| Formula | Space group | Case | Theory | Result | experimental value |
|---|---|---|---|---|---|
| γ2-AuZn3 | - | - | G0W0 from r2SCAN | excited-electron lifetime at 2 eV from one-shot GW 18.5 fs; electron inelastic mean free path λ at 2 eV in the G0W0 approximation 13.5 nm; electron inelastic mean free path λ at 5 eV in the G0W0 approximation 3.06 nm; G0W0 quasiparticle lifetime of holes 2 eV below the Fermi level 12.3 fs; inelastic scattering length of holes at 2 eV in the G0W0 approximation 7.9 nm | - |
| KCdAs(0 0 1) surface | P4/nmm | - | r2SCAN+rVV10 | ionization potential (IP) 1.95 eV | - |
| Rb2AgTbCl6 | Fm-3m | - | r2SCAN+rVV10 | ΔE_f -2.17 eV/atom | - |
| K2PdO2 | Immm | - | DD-r2SCANH with spin-orbit coupling | excess of the smallest direct bandgap over the fundamental bandgap at the DD-r2SCANH level 0.20 eV | - |
| Mg5CuAu6 | Immm | - | DFT-r2SCAN | bulk modulus K 99 GPa | - |
| Ti6Ir7Ga16 | Fm-3m | - | DFT-r2SCAN | shear modulus G 58 GPa | - |
| Cu2InBS4 | I-4 | - | DFT-HSE06 | calculated minimum direct band gap 2.50 eV; calculated band gap with SOC 2.45 eV; ρ 4.47 g/cm3; decomposition energy (negative if stable) 23 meV/atom | - |
| Ag2CdSnSe3S | Pc | temperature: 300 | DFT-HSE06 | κ_L along the highest-κ_L direction (BTE, HSE06, 300 K) 0.91 W/(m·K); mean lattice contribution to the thermal conductivity at room temperature with all elements monoisotopic (Boltzmann equation, HSE06) 0.86 W/(m·K); proportion of heat-carrying phonon scattering due to 4-phonon interactions at room temperature (Peierls-Boltzmann equation, HSE06 hybrid functional) 26.0 %; mean free path above which phonons carry half of the heat at room temperature (Boltzmann transport, HSE06) 55.3 nm; κ_ph(300 K) along a from HSE06 Boltzmann transport calculations 0.81 W/(m·K); bb component of the lattice thermal conductivity tensor at room temperature (BTE with HSE06 force constants) 0.86 W/(m·K) | - |
| 4H-tin disulfide | - | temperature: 300, mass of: Sn, mass: 207.2 | Boltzmann equation in r2SCAN+rVV10, with Sn's mass set to 207.2 | off-diagonal share of the phonon thermal conductivity at room temperature from r2SCAN Boltzmann transport with one atomic species assigned a different mass 0.71 %; r2SCAN BTE 4ph share of heat-carrying phonon scattering at room temperature with mass substitution on one element 4.6 %; Λ_50 at room temperature (phonon BTE, r2SCAN, mass of one element changed) 66.1 nm; κ_ph,a (300 K, r2SCAN BTE, modified mass for one atomic species) 14.59 W/(m·K); b-axis lattice thermal conductivity at room temperature (BTE, r2SCAN) with the atomic mass of one element changed 14.59 W/(m·K); κ_ph ∥ c (300 K, phonon BTE, DFT-r2SCAN, modified mass for one element) 1.58 W/(m·K) | - |
| TiVC | I-42d | - | DFT-r2SCAN | ρ(300 K) for 8 nm × 8 nm wire (r2SCAN, SOC-corrected where applicable) 41.4 μΩ·cm; Drude momentum relaxation time of electrons at room temperature in r2SCAN, with any spin-orbit coupling correction included 14.4 fs; ρ_ph(77 K) from Ziman's formula (r2SCAN, with any SOC correction) 4.37 μΩ·cm; r2SCAN plasma energy including any spin-orbit correction 2.77 eV; temperature coefficient of the phonon-limited resistivity at room temperature (r2SCAN, with any spin-orbit correction) 0.415 % per K; ρ_max/ρ_min over directions (r2SCAN, SOC-corrected where applicable) 1.87 | - |
| CaNiGa2(0 1 0) surface | Cmcm | non-spin-polarized | DFT-r2SCAN | WF 2.40 eV | - |
| corundum-type indium oxide(01-12) surface | - | - | r2SCAN+rVV10 | ionization potential (IP) 6.19 eV | In2O3 (Ia-3): ionisation energy = 8.15 eV |
| Gd3AsS2 | P-3m1 | - | r2SCAN+rVV10 | bulk modulus K 91 GPa | - |
| NiIr3(2 1 3) surface | I4/mmm | - | r2SCAN+rVV10 | surface energy σ 3.16 J m-2 | - |
| CaRhAl | Pbcm | - | anisotropic Eliashberg theory in r2SCAN | anisotropic Eliashberg T_c (r2SCAN, with any spin-orbit correction) 2.7 K | - |
| Ag2ZnSnS4 (silver zinc tin sulfide) | I-42m | - | DFT-HSE06 | calculated minimum direct band gap 1.40 eV; ρ 4.72 g/cm3; decomposition energy (negative if stable) 19 meV/atom | Ag2ZnSnS4 (pirquitasite, I-4): density = 4.822 g/cm³ (X-ray density, natural mineral) |